First-principles data

crystal	symmetry	case	method	remark	result
amorphous SiO2 with 4.1 OH/nm²	-	band of the symmetric C-H stretch of CH3 bonded to N (2 modes per cell) at the reacting site before the step O-H* + (O)2Hf(C5H5)(NMe2)* → (O)3Hf(C5H5)* + HNMe2 (earlier: HfCp(NMe2)3 binds at O-H and loses NMe2 as HNMe2, then the grafted group loses NMe2 as HNMe2 to another O-H), in-plane cell area of 1.5 nm²	PBEsol	not checked against measurements; one small patch, and a learned potential made the glass; rough, from few k-points	in-plane IR intensity per cell (x + y) 200 km/mol
cubic strontium titanium trioxide	Pm-3m	Re_Sr center	HSE06	-	minimum Re–O interatomic distance in charge state +5 1.68 Å; Re displacement from the ideal lattice site, charge state +5 0.86 Å; minimum Re–O interatomic distance in charge state +4 1.68 Å; Re displacement from the ideal lattice site, charge state +4 0.82 Å; minimum Re–O interatomic distance in charge state +2 1.90 Å; Re displacement from the ideal lattice site, charge state +2 1.00 Å
baddeleyite-type hafnium(IV) oxide	-	Lu_Hf-Nb_Hf associate, charge -1, spin 1/2, about C1 symmetry, nucleus: Nb with 7 O at 2.00 to 2.27 Å, part of the defect and with the most spin	DD-PBE0 on HSE06 geometries	transition-metal guests' couplings missed their lab check; the orbital term is left out, and may be large	anisotropic hyperfine constant b of ⁹³Nb (A∥ = a + 2b) 94.2 MHz
4H-SiC	P63mc	Cl on C's site next to interstitial F, 4H polytype, charge +1, spin 1/2, on the hexagonal site of C, about C1 symmetry, nucleus: Si with 4 C at 1.88 to 1.90 Å and 1 Si at 2.63 Å, 2.63 Å from the atom with the most spin	r²SCAN on HSE06 geometries	-	spin density integrated over the atom's Voronoi cell 0.052 electrons
step acac + O → CH3C(O)CHC(CH2)O + OH with all species adsorbed on rhodium (100)	-	acac: acetylacetonate	rev-vdW-DF2	not checked against measurements	reaction energy for separately adsorbed reactants and products -0.46 eV
the gas-phase ligand exchange WH2(O)Cl2 + AlH3 → WH3(O)Cl + AlH2Cl	-	-	CCSD(T)//ωB97X-D3(BJ)	not checked against measurements	enthalpy change from reactants to products at 298 K -64.5 kJ/mol
amorphous-phase In2O3	-	reaction In-O + H2 → In-H + H-O of one molecule with one In-O bond, for one 2.13 Å bond chosen for a low-energy transition state, attacked In bonded to 5 O, leaving O bonded to 4 In at 102°, 112° and 141° to that bond	r²SCAN+rVV10	this method missed its lab check on reaction energies; a learned potential made the glass; other bonds change too; the search is unsure in glasses with a metal; reducing the cations instead may be far more favourable; includes a lasting rearrangement of the glass	ΔrG at 25 °C and gas partial pressures of 1 bar each 0.87 eV; ΔrG at 400 °C and gas partial pressures of 1 bar each 1.37 eV; ΔrG at 900 °C and gas partial pressures of 1 bar each 2.04 eV
hydroxylated β-Ga2O3(010) at a terminal OH coverage of 5.8 nm⁻² and a bridging OH coverage of 5.8 nm⁻²	-	O atom (bonded to O and Ga of the surface; accepting an H bond from O) of reacted atomic O (turned into HO2 (with OH from the slab, on Ga)), adsorbed at a surface density of 0.73 × 10¹⁴ per cm²	r²SCAN on r²SCAN+rVV10 geometries	other products may be lower	ground-state Bader charge of O -0.63 e
anatase TiO2 co-doped with 1 Zn substituting for Ti and 2 interstitial H per 16 formula units	-	most stable arrangement identified, cell fully relaxed at 0 GPa	LDA	the same calculation in r2SCAN+rVV10 missed its lab check; the rutile cell can't hold a distortion that may lower it; these methods wrongly put other TiO2 phases below rutile	energy relative to rutile -4.1 meV per formula unit
cubic Y2O3	Ia-3	N on O's site next to a vacancy of O, charge +2, spin 1/2, about C1 symmetry, nucleus: O with 4 Y at 2.24 to 2.34 Å, 3.23 Å from the atom with the most spin	r²SCAN on HSE06 geometries	in a test radical the isotropic part was over 25% off the all-electron value	Fermi contact hyperfine coupling a_iso of ¹⁷O -1.92 MHz; ¹⁷O anisotropic HFCC A_aniso (A∥ = A_iso + 2A_aniso) -1.81 MHz
amorphous In-Ga-Zn oxide (In:Ga:Zn = 2:3:1)	-	O atom (bonded to 2 In, 1 Ga and 1 Zn; to 2 In and 1 Zn without the defect; 3.63 Å from the defect) at interstitial H (charge +1; as a hydroxyl; nearest metals Ga at 2.5 Å, Zn at 2.6 Å, Zn at 2.8 Å, In at 2.9 Å and In at 2.9 Å)	HSE06 on r²SCAN geometries	such values missed their lab check; a learned potential made the glass; the sign means little, as η is near 1	C_Q (e²qQ/h) of ¹⁷O -1.31 MHz
surface reaction MoF5_ads → MoF4_ads + F_ads on Mo(110) with 10.7 × 10¹⁴ cm⁻² of preadsorbed F	-	in-plane cell area 1.12 nm²	RPBE//rev-vdW-DF2	the layer has a lower arrangement that the search missed; the layer rearranges into a higher form than its reference, and a lower one may exist	transition-state energy referenced to the vapour-phase reactant -0.51 eV; change in apparent activation energy relative to the clean surface, both measured from the gas phase 1.98 eV
bare W(110)	-	N atom (bonded to 2 C and Sn, and to W of the surface; one of 2 alike) of intact adsorbed Sn(NMe2)4, coverage 0.88 per nm²	RPBE ΔSCF on r²SCAN+rVV10 geometries	its lab check passed, but had no case like this; at best metastable, as a reacted form is lower	N 1s core-level binding energy relative to EF (calibrated against one experimental peak) 398.12 eV
β-PbF2(111) slab	-	reaction Pb(NH3)* + NH3(g) → Pb(NH3)2* at a top Pb atom (originally bonded to 7 F), surface area of 1.35 nm² per cell	rev-vdW-DF2//r²SCAN+rVV10	not checked against measurements; a state may be metastable	reaction energy of ligand uptake -0.26 eV
amorphous HfOF2 model	-	reaction Hf(NMe2)2* + F* + HNMe2(g) → Hf(NMe2)3* + HF(g) at a top Hf atom (originally bonded to 6 F), surface area of 1.39 nm² per cell	rev-vdW-DF2//r²SCAN+rVV10	not checked against measurements; one site of one small amorphous model	reaction energy of ligand uptake 1.22 eV
sapphire (aluminum(III) oxide)	-	Ca_Al-Ge_Al associate, energetically preferred configuration in each charge state	DD-r²SCAN	not checked against measurements	ε(0/+) − Ev 1.64 eV; pressure coefficient of the (+1/0) charge transition level with respect to the valence band edge -4 meV/GPa; pressure coefficient of EC − ε(+1/0) 54 meV/GPa